Compound	Symmetry	System	Functional	Remark	Result
inverse Heusler Mn₂CoAl	-	+1.6% biaxial strain in the (001) plane	PBEsol	doubtful	min. optical phonon freq. at Γ (imag. as negative) 245.1 cm-1
In₃NPAs	P3m1	-	PET-MAD-S 1.6 (machine-learned potential)	-	Hill shear modulus 30.60 GPa; Young's modulus E in the Hill approximation 80.78 GPa; elastic stiffness coefficient c11 118.6 GPa; elastic stiffness coefficient c12 51.52 GPa; elastic stiffness coefficient c13 46.67 GPa; elastic stiffness coefficient c33 148.6 GPa